* TiPtSe2Te2 (Pm), sheet, 1 layer: r2SCAN+D3(BJ) (remark: doubtful) E_vac − EF 4.4 eV
* distrontium nitride (Sr2N) (R-3m), (11-20) face, 3.8-Å-thick slab: GGA-PBE E_vac − EF 1.4 eV
* face-centered cubic aluminium, (110) face, 8.5-Å-thick slab: GGA-PBEsol E_vac − EF 3.9 eV [experiment: work function = 4.28 eV (fcc, (110) face)]
* CdSnAs2 (R-3m), (11-20) surface, 6.0 Å film: GGA-PBEsol E_vac − EF 4.5 eV
* GaInS2Te (Imm2), (010) face, 11.2-Å-thick slab: GGA-PBEsol (remark: doubtful: the cell's symmetry or starting geometry may have kept it from a lower structure) E_vac − EF 5.4 eV
* orthorhombic indium(II) sulfide, (010) face, 5.3-Å-thick slab: GGA-PBE E_vac − EF 4.5 eV
* zinc tin antimonide (ZnSnSb2) (P-4m2), (001) face, 18.8-Å-thick slab: PBE+D3(BJ) E_vac − EF 4.3 eV
* Fe2CoO3 (I4/mmm), (001) surface, 12.6 Å film: GGA-PBE E_vac − EF 3.7 eV